Compound  Space group  Case  Method  Remark  Result
Ge3S2Se4  P-3m1, #164  -  rev-vdW-DF2  -  E_form -0.18 eV atom⁻¹
CdZnTe2  R3m  -1.2% biaxial strain in the (0001) plane  GGA-PBE  without LO-TO splitting  highest-frequency Γ mode without LO–TO splitting 165 cm-1
InTe  P-6m2, #187  -  PET-OMat-S+D3(BJ) (machine-learned potential)  -  frequency of the lowest Γ-point optical mode (negative values denote imaginary frequencies) 18.75 cm-1
HfZr3O8  Amm2  -  GGA-PBE  -  effective mass of electrons 0.83 mₑ
CO2  C2  -3% biaxial strain in the (001) plane  GGA-PBEsol  doubtful  direction-averaged hole mass mh (harmonic mean) 3.485 mₑ
ordered Ga0.5Al0.5P0.75As0.25  Cm, #8  -  HSE06@PBE  -  calculated smallest valence-to-conduction band gap at the same k-point 1.984 eV
AsGa  -  under uniaxial strain of +4.5% in the [110] direction, other dimensions fixed  MACE-MPA-0 (machine-learned potential)  -  frequency of the lowest Γ-point optical mode (negative values denote imaginary frequencies) 227.2 cm-1
GeO6SiTi  P2, #3  -  HSE06  -  calculated E_gap 6.00 eV